Simulation summary

1. the gas-phase reaction GaH2(SiH3) → GaH(SiH3) + H: PBE0-D3(BJ) Ga-H bond distance to the departing ligand in the reactant complex 1.558 Å, cumulative Wiberg-Mayer bond order of the leaving ligand to the remaining fragment 0.95, relaxed force constant of the dissociating bond 222 N/m, Bader charge of the leaving ligand in the reactant -0.39 e, unrelaxed electronic dissociation energy 329 kJ mol⁻¹
2. gas-phase reaction GaH2Cl → GaHCl + H: PBE0-D3(BJ) Ga-H bond distance to the departing ligand in the reactant complex 1.540 Å, cumulative Wiberg-Mayer bond order of the leaving ligand to the remaining fragment 0.92, relaxed force constant of the dissociating bond 241 N/m, Bader charge of the leaving ligand in the reactant -0.35 e, unrelaxed electronic dissociation energy 331 kJ mol⁻¹
3. gas-phase reaction GaH2(CF3) → GaH(CF3) + H: PBE0-D3(BJ) Ga-H bond distance to the departing ligand in the reactant complex 1.544 Å, cumulative Wiberg-Mayer bond order of the leaving ligand to the remaining fragment 0.94, relaxed force constant of the dissociating bond 238 N/m, Bader charge of the leaving ligand in the reactant -0.36 e, unrelaxed electronic dissociation energy 340 kJ mol⁻¹
4. gas-phase reaction GaH2Et → GaHEt + H: PBE0-D3(BJ) Ga-H bond distance to the departing ligand in the reactant complex 1.562 Å, cumulative Wiberg-Mayer bond order of the leaving ligand to the remaining fragment 0.93, relaxed force constant of the dissociating bond 219 N/m, Bader charge of the leaving ligand in the reactant -0.41 e, unrelaxed electronic dissociation energy 338 kJ mol⁻¹
5. the gas-phase reaction GaH2(OtBu) → GaH(OtBu) + H: PBE0-D3(BJ) Ga-H bond distance to the departing ligand in the reactant complex 1.549 Å, cumulative Wiberg-Mayer bond order of the leaving ligand to the remaining fragment 0.91, relaxed force constant of the dissociating bond 230 N/m, Bader charge of the leaving ligand in the reactant -0.38 e, unrelaxed electronic dissociation energy 332 kJ mol⁻¹
6. the gas-phase reaction GaH2(NEtMe) → GaH(NEtMe) + H: PBE0-D3(BJ) Ga-H bond distance to the departing ligand in the reactant complex 1.547 Å, cumulative Wiberg-Mayer bond order of the leaving ligand to the remaining fragment 0.94, relaxed force constant of the dissociating bond 232 N/m, Bader charge of the leaving ligand in the reactant -0.39 e, unrelaxed electronic dissociation energy 346 kJ mol⁻¹
7. the gas-phase reaction GaHF2 → GaF2 + H: PBE0-D3(BJ) Ga-H bond distance to the departing ligand in the reactant complex 1.519 Å, cumulative Wiberg-Mayer bond order of the leaving ligand to the remaining fragment 0.91, relaxed force constant of the dissociating bond 262 N/m, Bader charge of the leaving ligand in the reactant -0.28 e, unrelaxed electronic dissociation energy 337 kJ mol⁻¹